First-principles data

* CaZrTeO$_6$ in No. 149: RPA@r²SCAN formation enthalpy -2.52 eV atom⁻¹
* W$_3$VS$_6$Te$_2$ in No. 44: MACE-MPA-0 (machine-learned potential) (remark: doubtful: it includes the strain energy of another functional's geometry) formation enthalpy -0.59 eV atom⁻¹